First-principles data

formula, space group, method, result
Ni3ZrSi2, P6/mmm, r2SCAN, interband ε2 at 3 eV 12; interband ε2 at 5 eV 8.9
Cs2RbMn2Br7, I4/mmm, r2SCAN+U+rVV10, me* (DOS) 0.45 m₀; CB effective density of states at 300 K 7.6e+18 cm^-3; CB1–CB2 separation within the CBM spin channel 0.14 eV; valence-band hole effective mass 4.6 m₀; hole DOS effective mass 6.6 m₀; valence band effective density of states Nv at 300 K 4.3e+20 cm^-3
Cr3Na3SiS8, R-3m, r2SCAN, maximum spin moment within an atomic sphere 2.74 μB
Mn6ZrGe5Sb, P-6m2, r2SCAN, free-carrier plasma frequency 1.36 eV; rms band velocity at the Fermi level 1.80 ×10⁵ m/s; interconnect figure of merit ρλ 55.1 ×10⁻¹⁶ Ω m²; plasma frequency along the direction where it is lowest 1.31 eV; plasma frequency along the direction where it is highest 1.47 eV; ρλ product along the best axis 52.1 ×10⁻¹⁶ Ω m²
Pt3Pd, I4/mmm, r2SCAN, elastic modulus c11 296 GPa; elastic modulus c12 219 GPa; elastic modulus c13 211 GPa; elastic modulus c33 293 GPa; elastic modulus c44 79.5 GPa; elastic modulus c66 79.3 GPa
LaYAg2Sb4, P4mm, r2SCAN+rVV10, electric field gradient Vzz at Ag 0.54 ×10²¹ V/m²; asymmetry parameter of the electric field gradient at Ag 0.04
Np3AgTl4O12, Im-3m, r2SCAN+U, nearest-neighbour Np–O distance 1.91 Å; nearest-neighbour Ag–O distance 2.40 Å; nearest-neighbour Tl–O distance 3.04 Å
double perovskite BiLuSr2O6, -, r2SCAN, electron effective mass along b 0.50 m₀; electron effective mass at 3° from the normal to the ab plane 0.57 m₀; me* (3° from [100]) 0.59 m₀